Relaxed structures from a DFT study of a Ga vacancy near the interface of Si3N4 on the polar faces of Al0.25Ga0.75N

They can include metastable forms and reference structures, such as a clean host or a free molecule. Learned potentials proposed many of the starting structures, and made any amorphous part.

A periodic cell (Al20Ga54H21N146Si50, charge +1, net moment 2 μB), relaxed in r2SCAN:
291
Lattice="11.4786 0 0 -0.4415 11.4701 0 -0.3003 -0.2072 23.7841" pbc="T T T"
H 7.246 10.323 0.011
N 10.195 1.201 0.464
N 0.041 6.629 0.534
N 9.172 4.407 0.675
N 6.986 1.98 0.772
N 3.831 2.715 0.833
N 0.749 3.52 0.833
N 6.087 5.024 0.766
N 2.125 8.896 0.824
N 10.559 9.679 0.803
N 4.3 11.082 0.772
N 1.635 0.417 0.933
N 8.297 7.366 0.908
N 5.236 8.04 0.895
N 3.097 5.799 0.952
N 7.46 10.423 0.992
Ga 8.736 2.497 1.24
Al 0.4 1.677 1.347
Ga 10.133 7.856 1.318
Al 9.243 10.965 1.297
Ga 6.533 0.28 1.423
Ga 3.358 0.892 1.436
Ga 5.688 3.185 1.4
Ga 10.947 4.867 1.397
Ga 7.834 5.568 1.443
Al 4.769 6.269 1.447
Ga 1.783 7.054 1.367
Al 0.836 10.184 1.396
Ga 2.572 4.083 1.46
Ga 6.981 8.631 1.526
Ga 3.9 9.331 1.486
N 8.785 2.509 3.246
N 9.222 10.933 3.214
N 0.356 1.75 3.258
N 10.961 4.835 3.304
N 10.099 7.833 3.276
N 0.859 10.071 3.305
N 6.521 0.204 3.367
N 3.487 0.949 3.379
N 5.659 3.313 3.356
N 2.574 4.052 3.402
N 7.82 5.536 3.361
N 4.818 6.322 3.365
N 1.738 7.104 3.354
N 6.939 8.607 3.432
N 3.894 9.317 3.409
Ga 1.679 0.44 3.912
Ga 10.095 1.235 3.929
Ga 6.996 2.006 3.935
Ga 9.199 4.279 3.949
Al 3.04 5.822 3.927
Ga 10.543 9.644 3.904
Ga 3.901 2.745 3.989
Ga 0.8 3.509 3.964
Al 6.083 5.048 3.971
Ga -0.032 6.599 3.972
Ga 8.321 7.336 3.955
Al 5.211 8.075 4.007
Al 2.135 8.85 3.982
Ga 7.449 10.427 3.954
Ga 4.34 11.138 4.033
N 2.998 5.833 5.85
N 1.687 0.453 5.879
N 10.099 1.219 5.878
N 6.988 1.947 5.907
N 3.892 2.739 5.933
N 0.774 3.532 5.92
N 9.251 4.291 5.901
N 6.101 5.032 5.857
N -0.021 6.543 5.916
N 8.317 7.349 5.884
N 5.183 8.12 5.888
N 2.161 8.837 5.879
N 10.532 9.639 5.857
N 7.415 10.442 5.901
N 4.363 11.12 5.987
Al 6.548 0.198 6.532
Ga 8.767 2.484 6.515
Ga 5.668 3.247 6.532
Ga 2.567 4.04 6.52
Al 10.983 4.796 6.515
Ga 7.871 5.55 6.489
Ga 4.773 6.311 6.514
Al 1.72 7.088 6.482
Ga 10.106 7.86 6.477
Ga 6.971 8.637 6.491
Al 3.882 9.356 6.522
Ga 0.818 10.129 6.528
Ga 9.214 10.898 6.522
Ga 3.442 0.95 6.564
Ga 0.381 1.724 6.554
N 6.527 0.201 8.442
N 11 4.774 8.417
N 7.813 5.533 8.429
N 1.736 7.082 8.38
N 10.048 7.692 8.361
N 6.93 8.616 8.442
N 3.919 9.315 8.418
N 1.016 10.226 8.443
N 9.101 11.002 8.422
N 3.417 0.998 8.535
N 0.418 1.695 8.535
N 8.765 2.494 8.462
N 5.63 3.27 8.497
N 2.613 3.997 8.49
N 4.824 6.303 8.481
Ga 9.202 4.308 9.018
Al 6.103 5.019 9.045
Ga -0.021 6.596 9.018
Ga 8.288 7.353 9
Al 5.217 8.079 9.025
Ga 10.105 1.207 9.124
Ga 6.988 1.982 9.082
Al 3.9 2.747 9.097
Ga 0.842 3.505 9.126
Ga 3.023 5.803 9.086
Ga 2.14 8.837 9.125
Ga 7.433 10.384 9.092
Ga 4.3 11.123 9.06
Al 1.702 0.455 9.187
N 9.198 4.319 10.949
N 6.133 5.004 10.949
N -0.01 6.654 10.943
N 8.345 7.392 10.911
N 5.213 8.082 10.918
N 3.907 2.763 11.01
N 4.264 11.045 11.011
N 1.687 0.452 11.118
N 10.072 1.293 11.071
N 7.043 1.979 11.065
N 0.821 3.497 11.141
N 2.966 5.838 11.053
N 2.175 8.811 11.1
N 7.442 10.412 11.059
Ga 10.967 4.874 11.516
Ga 10.099 7.9 11.55
Ga 6.467 0.164 11.582
Al 8.788 2.585 11.574
Ga 5.681 3.23 11.614
Ga 7.87 5.627 11.57
Ga 4.79 6.273 11.551
Ga 6.986 8.602 11.559
Al 3.932 9.264 11.603
Ga 3.486 0.963 11.707
Al 0.35 1.707 11.67
Al 1.671 7.078 11.679
N 10.56 9.782 11.69
Ga 2.608 4.048 11.753
Ga 9.1 11.065 11.834
Ga 0.993 10.137 11.95
H 3.75 1.138 13.293
H 0.232 1.545 13.252
N 6.107 0.012 13.42
N 8.931 2.956 13.388
N 10.788 5.212 13.447
N 6.975 8.288 13.448
N 8.069 5.784 13.495
N 4.998 6.113 13.463
N 9.99 7.803 13.469
N 1.408 7.145 13.561
N 4.065 8.69 13.563
N 5.583 3.147 13.742
N 2.982 4.259 13.688
N 9.02 0.018 13.831
H 6.565 3.384 13.937
H -0.027 4.54 13.863
Si 9.142 4.576 13.932
H 4.266 9.627 13.95
N 1.618 9.835 13.857
Si 8.389 7.429 14.003
Si 5.49 7.631 14.049
Si -0.211 6.844 14.115
Si 4.609 4.658 14.237
H 0.447 2.677 14.293
Si 2.402 8.34 14.337
Si 5.617 1.344 14.435
H 9.327 10.99 14.369
Si 6.959 11.195 14.496
Si 8.833 1.739 14.576
N 0.542 3.417 15.005
Si 0.905 10.609 15.129
N 7.255 1.397 15.155
Si 2.139 3.947 15.161
N 1.528 0.818 15.372
N 10.677 10.657 15.538
N 9.194 4.336 15.603
N 3.332 2.79 15.73
N 8.468 7.878 15.708
N 4.655 0.499 15.761
N 10.096 1.853 15.773
N 5.692 7.662 15.76
N 6.581 10.187 15.792
N -0.385 6.809 15.867
Si 10.605 3.476 16.035
N 4.731 4.85 15.961
N 2.813 8.046 16.024
Si -0.105 0.818 16.137
Si 3.025 1.188 16.125
H 9.03 5.13 16.208
N 1.953 5.291 16.259
Si 7.038 8.6 16.3
Si 9.803 7.601 16.752
Si 4.381 7.947 16.76
N 1.288 10.036 16.766
Si 5.27 10.885 16.783
H 6.432 2.078 16.927
Si 4.563 3.371 16.859
Si 0.489 5.777 17.016
Si 3.451 5.422 17.066
Si -0.365 10.212 17.163
N 4.243 9.598 17.382
N 11.076 4.227 17.47
Si 2.51 9.175 17.467
N 5.702 2.374 17.582
H 6.816 6.053 17.688
N 2.598 1.375 17.774
N 10.298 8.929 17.797
N -0.137 0.334 17.864
N 9.401 6.447 17.942
N 6.854 0.135 18.032
N 3.491 4.015 18.046
N 4.071 6.718 17.963
N 7.084 8.777 18.011
H 1.968 0.667 18.129
N 0.604 6.765 18.447
H 8.741 2.154 18.519
Si 7.929 6.002 18.649
Si 7.372 10.372 18.738
Si 2.67 2.742 18.8
Si 10.063 3.898 18.913
Si 5.917 1.284 19.022
N 9.647 2.219 18.976
N 8.357 4.438 19.196
Si 10.567 6.525 19.233
N 2.113 8.855 19.195
Si 10.362 0.697 19.281
N 8.979 10.685 19.357
Si 10.109 9.307 19.503
Si 6.505 8.136 19.58
Si 4.281 6.292 19.691
N 4.981 -0.055 19.809
N 1.299 3.037 19.82
Si 1.606 7.277 19.803
N 10.934 4.989 19.934
N 3.823 2.31 19.967
N 5.423 4.91 20.012
N 2.568 5.867 20.125
N 7.499 6.869 20.102
N 4.897 7.936 20.134
N 6.405 2.487 20.232
N 9.898 7.782 20.176
N 6.642 9.766 20.175
N 2.143 0.332 20.348
Si 7.115 4.055 20.297
Si 1.719 10.075 20.434
Si 1.127 4.662 20.473
N -0.026 9.898 20.452
Si 3.774 0.749 20.648
Si 4.898 3.378 20.617
Si 4.783 9.747 20.663
Si 1.126 1.602 20.908
N 10.988 0.943 20.995
H -0.386 10.712 20.969
Si 8.694 7.381 21.328
N 0.707 7.374 21.416
H 0.169 8.241 21.379
N 3.136 9.891 21.528
Si 7.262 10.106 21.775
N 8.365 0.295 22.006
N 7.347 4.33 22.034
N 0.779 4.835 22.185
N 9.547 6.034 22.213
N 8.206 8.757 22.175
H 7.562 0.838 22.349
N 4.071 0.952 22.325
N 4.503 3.656 22.267
N 5.53 10.159 22.261
Si 9.804 1.264 22.375
N 1.668 2.301 22.391
N 10.109 3.044 22.371
H 5.469 6.143 22.394
Si -0.163 6.246 22.503
Si 8.957 4.41 22.689
Si 5.764 4.754 22.801
Si 4.048 10.838 22.811
Si 3.421 2.418 22.899
Si 0.369 3.354 22.895
H 1.902 8.668 23.586
H 10.203 9.447 23.563
H 7.937 7.31 23.681
H 4.963 7.888 23.658

A periodic cell (Al20Ga54H21N146Si50, charge -1, net moment 2 μB), relaxed in r2SCAN:
291
Lattice="11.4786 0 0 -0.4415 11.4701 0 -0.3003 -0.2072 23.7841" pbc="T T T"
H 7.253 10.333 0.008
N 10.197 1.2 0.467
N 0.042 6.628 0.533
N 9.173 4.406 0.673
N 6.988 1.98 0.771
N 3.831 2.714 0.831
N 0.75 3.52 0.832
N 6.089 5.024 0.763
N 2.125 8.897 0.823
N 10.561 9.68 0.803
N 4.303 11.079 0.772
N 1.636 0.415 0.927
N 3.103 5.801 0.923
N 8.3 7.367 0.904
N 5.238 8.039 0.892
N 7.463 10.425 0.991
Ga 8.738 2.498 1.241
Al 0.406 1.677 1.347
Ga 10.138 7.856 1.319
Al 9.247 10.966 1.3
Ga 6.533 0.281 1.423
Ga 3.357 0.892 1.434
Ga 5.688 3.187 1.398
Ga 10.95 4.868 1.395
Ga 7.834 5.569 1.44
Al 4.761 6.266 1.443
Ga 1.795 7.046 1.362
Al 0.839 10.187 1.398
Ga 2.579 4.098 1.454
Ga 6.981 8.631 1.522
Ga 3.9 9.329 1.486
N 8.787 2.514 3.244
N 9.224 10.936 3.214
N 0.359 1.754 3.256
N 10.963 4.839 3.3
N 1.74 7.108 3.349
N 10.101 7.837 3.271
N 0.861 10.073 3.305
N 6.522 0.208 3.364
N 3.489 0.953 3.376
N 5.661 3.318 3.353
N 2.575 4.055 3.398
N 7.822 5.54 3.355
N 4.822 6.326 3.362
N 6.939 8.611 3.424
N 3.896 9.319 3.407
Ga 1.681 0.443 3.915
Ga 10.098 1.241 3.931
Ga 6.997 2.012 3.937
Al 3.041 5.827 3.927
Ga 10.545 9.643 3.913
Ga 3.901 2.751 3.99
Ga 0.803 3.516 3.967
Ga 9.201 4.286 3.954
Al 6.086 5.055 3.973
Ga -0.03 6.604 3.978
Ga 8.324 7.34 3.959
Al 5.213 8.077 4.008
Al 2.136 8.851 3.984
Ga 7.449 10.429 3.955
Ga 4.34 11.141 4.035
N 3 5.841 5.846
N 1.69 0.459 5.877
N 10.101 1.228 5.874
N 6.99 1.953 5.903
N 3.895 2.746 5.929
N 0.776 3.539 5.917
N 9.254 4.3 5.898
N 6.104 5.039 5.854
N -0.017 6.547 5.907
N 8.315 7.356 5.875
N 5.185 8.128 5.885
N 2.164 8.844 5.877
N 10.533 9.641 5.858
N 7.414 10.448 5.897
N 4.365 11.126 5.984
Al 6.55 0.205 6.536
Ga 8.769 2.496 6.519
Ga 5.67 3.257 6.539
Ga 2.569 4.05 6.527
Al 10.986 4.808 6.529
Ga 7.874 5.564 6.505
Ga 4.774 6.318 6.521
Al 1.716 7.093 6.49
Ga 10.103 7.852 6.531
Ga 6.977 8.637 6.502
Al 3.885 9.36 6.529
Ga 0.817 10.132 6.529
Ga 9.217 10.901 6.509
Ga 3.446 0.959 6.571
Ga 0.384 1.732 6.561
N 6.527 0.213 8.438
N 11.006 4.778 8.42
N 7.809 5.541 8.432
N 1.728 7.093 8.378
N 10.061 7.767 8.381
N 6.937 8.619 8.443
N 3.926 9.324 8.418
N 1.06 10.253 8.439
N 9.063 11.058 8.404
N 3.426 1.012 8.533
N 0.426 1.704 8.532
N 8.764 2.507 8.458
N 5.632 3.281 8.494
N 2.616 4.008 8.486
N 4.824 6.314 8.478
Ga 9.205 4.329 9.026
Ga -0.064 6.643 9.023
Ga 8.345 7.373 9.01
Al 5.226 8.086 9.036
Ga 10.113 1.243 9.138
Ga 6.989 1.995 9.094
Al 3.904 2.765 9.109
Ga 0.842 3.526 9.138
Al 6.107 5.033 9.053
Ga 3.014 5.819 9.094
Ga 2.148 8.835 9.141
Ga 7.419 10.383 9.105
Ga 4.302 11.132 9.072
Al 1.714 0.481 9.209
N 6.135 5.018 10.946
N 8.357 7.406 10.925
N 5.216 8.099 10.924
N 3.913 2.784 11.01
N 9.197 4.328 10.953
N 2.966 5.858 11.043
N -0.015 6.673 10.95
N 4.271 11.061 11.015
N 1.712 0.493 11.125
N 10.078 1.324 11.066
N 7.044 1.99 11.067
N 0.821 3.516 11.136
N 2.182 8.827 11.1
N 7.446 10.423 11.055
Ga 10.967 4.902 11.517
N 10.585 9.831 11.52
Ga 6.483 0.171 11.595
Al 8.792 2.593 11.583
Ga 5.683 3.248 11.633
Ga 7.876 5.647 11.576
Ga 4.787 6.285 11.558
Ga 10.121 7.994 11.572
Ga 6.999 8.608 11.569
Al 3.93 9.278 11.617
Ga 3.499 0.989 11.712
Al 0.356 1.73 11.671
Al 1.664 7.094 11.682
Ga 2.602 4.075 11.783
Ga 9.172 11.031 11.764
Ga 0.927 10.146 11.906
H 0.23 1.555 13.25
H 3.824 1.17 13.308
N 6.09 -0.002 13.423
N 8.932 2.95 13.395
N 10.797 5.195 13.453
N 8.062 5.766 13.501
N 5.003 6.115 13.459
N 9.987 7.781 13.494
N 6.982 8.282 13.458
N 1.398 7.162 13.56
N 4.069 8.692 13.569
N 5.574 3.158 13.721
N 2.95 4.277 13.663
N 8.997 0.03 13.833
H -0.016 4.522 13.86
Si 9.146 4.57 13.932
N 1.633 9.851 13.856
H 6.545 3.401 13.951
Si 8.399 7.41 14.002
Si 5.494 7.621 14.046
H 4.27 9.628 13.959
Si -0.214 6.839 14.112
Si 4.555 4.66 14.209
H 0.44 2.655 14.297
Si 2.394 8.349 14.329
H 9.306 10.987 14.343
Si 5.561 1.34 14.421
Si 6.944 11.203 14.498
Si 8.813 1.73 14.578
N 0.551 3.386 15.017
N 7.222 1.403 15.149
Si 2.171 3.898 15.123
Si 0.906 10.605 15.125
N 1.516 0.811 15.386
N 10.676 10.643 15.542
N 9.203 4.33 15.605
N 3.369 2.736 15.712
N 8.464 7.859 15.717
N 4.641 0.455 15.775
N 10.08 1.841 15.782
N 5.69 7.654 15.762
N 6.58 10.181 15.795
N 4.709 4.836 15.946
N -0.379 6.792 15.874
Si 10.612 3.46 16.03
N 2.809 8.041 16.025
Si -0.113 0.808 16.133
Si 3.016 1.176 16.148
H 9.05 5.128 16.205
N 1.951 5.251 16.255
Si 7.036 8.592 16.293
Si 9.807 7.587 16.746
Si 4.539 3.344 16.838
Si 4.375 7.928 16.757
N 1.29 10.034 16.775
Si 5.26 10.864 16.778
H 6.409 2.053 16.909
Si 0.499 5.753 17.006
Si 3.446 5.395 17.055
Si -0.364 10.202 17.16
N 4.248 9.573 17.402
N 11.07 4.21 17.474
Si 2.511 9.163 17.46
N 5.697 2.363 17.58
H 6.81 6.047 17.692
N 2.591 1.353 17.798
N 10.303 8.916 17.799
N -0.152 0.32 17.867
N 9.399 6.438 17.944
N 6.856 0.121 18.035
N 4.061 6.697 17.96
N 7.085 8.767 18.01
N 3.497 4.005 18.058
H 2.021 0.622 18.195
N 0.608 6.744 18.449
H 8.756 2.137 18.48
Si 7.928 5.994 18.646
Si 7.371 10.359 18.735
Si 2.667 2.736 18.793
Si 10.059 3.886 18.908
Si 5.922 1.278 19.006
N 9.634 2.206 18.989
N 8.351 4.43 19.195
Si 10.567 6.512 19.226
N 2.11 8.844 19.2
Si 10.357 0.685 19.279
N 8.976 10.669 19.368
Si 10.111 9.295 19.499
Si 6.5 8.126 19.572
Si 4.274 6.278 19.678
N 4.978 -0.056 19.811
N 1.288 3.027 19.82
Si 1.605 7.266 19.8
N 10.924 4.978 19.936
N 3.796 2.312 19.993
N 5.425 4.905 20.022
N 2.565 5.858 20.135
N 7.498 6.863 20.102
N 4.894 7.924 20.132
N 6.394 2.48 20.23
N 9.903 7.77 20.176
N 6.637 9.755 20.174
Si 7.107 4.047 20.292
N 2.14 0.317 20.368
Si 1.718 10.062 20.438
Si 1.12 4.653 20.468
N -0.028 9.888 20.458
Si 4.89 3.373 20.612
Si 3.772 0.747 20.651
Si 4.782 9.74 20.657
Si 1.125 1.596 20.907
N 10.985 0.935 20.999
H -0.388 10.703 20.97
Si 8.695 7.374 21.322
N 0.707 7.369 21.422
H 0.165 8.233 21.379
N 3.139 9.878 21.533
Si 7.261 10.095 21.77
N 8.365 0.285 22.011
N 7.347 4.321 22.032
N 0.773 4.828 22.182
N 9.545 6.029 22.215
N 8.207 8.748 22.173
N 4.072 0.944 22.33
N 4.507 3.649 22.269
N 5.531 10.151 22.261
H 7.562 0.827 22.354
Si 9.806 1.258 22.373
N 1.667 2.297 22.392
N 10.107 3.037 22.373
H 5.475 6.141 22.392
Si -0.164 6.241 22.501
Si 8.957 4.404 22.685
Si 5.765 4.75 22.796
Si 4.049 10.83 22.81
Si 3.422 2.414 22.896
Si 0.37 3.35 22.895
H 1.903 8.67 23.586
H 10.207 9.449 23.563
H 7.943 7.313 23.677
H 4.96 7.886 23.655

A periodic cell (Al20Ga54H21N146Si50, charge +1), relaxed in r2SCAN:
291
Lattice="11.4786 0 0 -0.4415 11.4701 0 -0.3003 -0.2072 23.7841" pbc="T T T"
H 7.283 10.302 0.028
N 10.195 1.193 0.481
N 0.038 6.623 0.539
N 9.17 4.399 0.681
N 6.987 1.97 0.796
N 3.828 2.708 0.837
N 0.748 3.516 0.838
N 6.083 5.02 0.771
N 2.12 8.893 0.85
N 10.558 9.671 0.822
N 4.303 11.073 0.781
N 8.291 7.361 0.917
N 5.239 8.039 0.92
N 1.634 0.406 0.972
N 3.095 5.802 0.963
N 7.468 10.413 1.016
Ga 8.742 2.486 1.231
Al 0.401 1.675 1.347
Ga 10.13 7.841 1.307
Al 9.249 10.96 1.312
Ga 6.534 0.265 1.421
Ga 3.363 0.887 1.433
Ga 5.683 3.182 1.391
Ga 10.947 4.865 1.391
Ga 7.829 5.559 1.44
Al 4.761 6.264 1.45
Ga 1.782 7.042 1.371
Al 0.831 10.176 1.416
Ga 2.575 4.088 1.452
Ga 6.983 8.624 1.548
Ga 3.897 9.326 1.497
N 9.233 10.914 3.246
N 0.355 1.748 3.271
N 8.788 2.493 3.252
N 10.958 4.832 3.307
N 10.089 7.813 3.273
N 0.841 10.061 3.341
N 6.529 0.187 3.381
N 3.49 0.941 3.391
N 5.656 3.305 3.357
N 2.575 4.048 3.405
N 7.817 5.527 3.368
N 4.82 6.324 3.378
N 1.723 7.107 3.381
N 3.888 9.312 3.431
N 6.946 8.603 3.466
Ga 1.679 0.438 3.895
Ga 10.1 1.229 3.928
Ga 6.993 2 3.923
Ga 9.197 4.266 3.937
Al 3.035 5.823 3.915
Ga 10.53 9.593 3.918
Ga 3.898 2.744 3.985
Ga 0.803 3.513 3.953
Al 6.076 5.041 3.966
Ga -0.049 6.595 3.983
Ga 8.329 7.318 3.969
Al 5.208 8.07 4.018
Al 2.128 8.847 3.991
Ga 7.459 10.421 3.966
Ga 4.345 11.134 4.039
N 2.984 5.85 5.85
N 1.683 0.442 5.895
N 10.115 1.197 5.899
N 6.988 1.936 5.903
N 3.884 2.735 5.933
N 0.778 3.535 5.909
N 9.246 4.265 5.892
N 6.082 5.021 5.853
N -0.047 6.529 5.935
N 8.315 7.319 5.908
N 5.179 8.132 5.906
N 2.137 8.861 5.915
N 10.508 9.536 5.906
N 7.46 10.44 5.95
N 4.38 11.119 6.001
Al 6.569 0.194 6.543
Ga 8.761 2.468 6.502
Ga 5.663 3.236 6.529
Ga 2.569 4.052 6.515
Al 10.974 4.773 6.505
Ga 7.852 5.511 6.476
Ga 4.763 6.311 6.511
Al 1.693 7.09 6.479
Ga 6.977 8.621 6.49
Al 3.874 9.366 6.533
Ga 0.772 10.135 6.462
Ga 9.268 10.878 6.473
Ga 3.454 0.948 6.561
Ga 0.398 1.747 6.553
Ga 10.069 7.753 6.666
N 6.619 0.163 8.448
N 8.783 2.436 8.445
N 10.975 4.782 8.398
N 7.811 5.5 8.41
N 1.646 7.132 8.369
N 6.989 8.606 8.436
N 3.847 9.334 8.426
N 3.408 0.971 8.527
N 0.45 1.778 8.521
N 5.635 3.254 8.488
N 2.623 4.032 8.477
N 4.813 6.323 8.469
N 9.614 10.798 8.543
N 0.477 10.287 8.561
Ga 8.376 7.301 8.941
N 10.638 9.94 8.923
Ga 9.195 4.275 9.014
Al 6.089 5.02 9.047
Ga -0.152 6.63 8.954
Al 5.212 8.094 9.026
Ga 10.177 1.278 9.137
Ga 6.995 1.974 9.102
Al 3.896 2.758 9.104
Ga 0.859 3.577 9.143
Ga 2.997 5.844 9.089
Ga 7.525 10.343 9.125
Ga 4.328 11.123 9.079
Al 1.683 0.535 9.201
Ga 2.051 8.862 9.15
N 8.394 7.413 10.849
N 9.195 4.322 10.929
N 6.132 5.023 10.932
N -0.052 6.708 10.877
N 5.219 8.111 10.901
N 3.906 2.791 10.996
N 2.952 5.883 11.027
N 4.285 11.068 11.007
N 1.698 0.492 11.094
N 10.084 1.317 11.053
N 7.047 1.994 11.06
N 0.818 3.541 11.127
N 2.159 8.859 11.079
N 7.484 10.43 11.05
Ga 10.956 4.919 11.5
Ga 7.008 8.602 11.538
N 10.587 9.849 11.491
Ga 6.491 0.177 11.595
Al 8.791 2.594 11.579
Ga 5.677 3.249 11.634
Ga 7.879 5.646 11.552
Ga 4.783 6.292 11.552
Ga 10.118 8.007 11.583
Al 3.93 9.288 11.604
Ga 3.491 0.993 11.712
Al 0.365 1.746 11.668
Al 1.644 7.114 11.653
Ga 2.606 4.091 11.788
Ga 9.173 11.055 11.836
Ga 0.935 10.169 11.944
H 0.245 1.546 13.238
H 3.709 1.135 13.285
N 6.11 0.033 13.422
N 8.951 2.956 13.379
N 10.804 5.217 13.425
N 5.009 6.123 13.443
N 6.988 8.281 13.417
N 8.078 5.778 13.465
N 1.386 7.183 13.524
N 9.986 7.806 13.48
N 4.065 8.704 13.54
N 5.581 3.16 13.718
N 2.957 4.295 13.654
N 9.026 0.03 13.827
H -0.005 4.545 13.836
N 1.621 9.863 13.842
H 6.553 3.413 13.937
Si 9.156 4.58 13.916
H 4.263 9.637 13.94
Si 8.398 7.421 13.996
Si 5.495 7.632 14.029
Si -0.214 6.856 14.108
Si 4.56 4.672 14.211
H 0.449 2.667 14.293
Si 2.392 8.357 14.315
H 9.328 11 14.373
Si 5.613 1.364 14.456
Si 6.963 11.211 14.499
Si 8.841 1.748 14.579
N 0.554 3.413 14.993
Si 2.176 3.914 15.118
Si 0.907 10.619 15.125
N 7.261 1.413 15.157
N 1.525 0.823 15.381
N 10.676 10.659 15.534
N 9.211 4.343 15.583
N 3.376 2.752 15.701
N 5.691 7.671 15.74
N 8.462 7.862 15.703
N 4.662 0.477 15.766
N 10.101 1.857 15.773
N 6.592 10.189 15.786
N 4.714 4.848 15.942
N -0.38 6.802 15.861
Si 10.623 3.478 16.021
N 2.811 8.051 16
Si -0.1 0.82 16.143
Si 3.026 1.192 16.142
H 9.037 5.128 16.196
N 1.954 5.266 16.244
Si 7.039 8.598 16.293
Si 9.805 7.592 16.743
Si 4.375 7.936 16.741
Si 4.544 3.356 16.839
N 1.286 10.032 16.761
Si 5.268 10.873 16.778
H 6.43 2.079 16.933
Si 0.502 5.764 17.002
Si 3.446 5.404 17.053
Si -0.368 10.206 17.155
N 4.246 9.582 17.381
N 11.074 4.221 17.466
Si 2.511 9.17 17.455
N 5.699 2.377 17.585
H 6.809 6.05 17.69
N 2.601 1.361 17.79
N 10.295 8.922 17.791
N -0.147 0.324 17.865
N 9.397 6.44 17.936
N 4.061 6.711 17.95
N 6.852 0.127 18.033
N 7.082 8.773 18.006
N 3.495 4.014 18.053
H 2.043 0.623 18.192
N 0.605 6.756 18.441
H 8.745 2.145 18.506
Si 7.928 5.997 18.645
Si 7.371 10.365 18.737
Si 2.672 2.741 18.794
Si 10.062 3.891 18.906
Si 5.917 1.283 19.012
N 9.642 2.212 18.982
N 8.354 4.434 19.196
Si 10.566 6.517 19.221
N 2.112 8.851 19.192
Si 10.358 0.689 19.276
N 8.976 10.674 19.363
Si 10.109 9.298 19.496
Si 6.5 8.128 19.57
Si 4.274 6.284 19.675
N 4.98 -0.059 19.815
N 1.295 3.03 19.823
Si 1.605 7.272 19.794
N 10.929 4.984 19.933
N 3.806 2.31 19.988
N 5.423 4.909 20.026
N 2.564 5.863 20.128
N 7.497 6.865 20.1
N 4.893 7.928 20.127
N 6.398 2.482 20.236
N 9.899 7.773 20.172
N 6.639 9.756 20.175
Si 7.108 4.052 20.293
N 2.142 0.32 20.365
Si 1.717 10.065 20.435
Si 1.125 4.657 20.466
N -0.028 9.889 20.451
Si 4.893 3.375 20.615
Si 3.774 0.746 20.652
Si 4.781 9.737 20.659
Si 1.126 1.597 20.905
N 10.986 0.937 20.998
H -0.388 10.703 20.967
Si 8.693 7.375 21.322
N 0.705 7.371 21.419
H 0.162 8.234 21.377
N 3.137 9.876 21.535
Si 7.259 10.092 21.774
N 8.366 0.282 22.017
N 7.344 4.325 22.038
N 0.775 4.827 22.184
N 9.545 6.029 22.22
N 8.206 8.745 22.185
H 7.558 0.833 22.332
N 4.069 0.94 22.336
N 4.504 3.648 22.274
N 5.531 10.145 22.268
Si 9.805 1.255 22.364
N 1.663 2.29 22.399
N 10.105 3.034 22.383
H 5.468 6.147 22.406
Si -0.164 6.24 22.493
Si 8.954 4.404 22.686
Si 5.76 4.753 22.796
Si 4.048 10.824 22.808
Si 3.419 2.411 22.896
Si 0.368 3.348 22.894
H 1.894 8.67 23.611
H 10.208 9.448 23.581
H 7.923 7.316 23.69
H 4.972 7.894 23.682
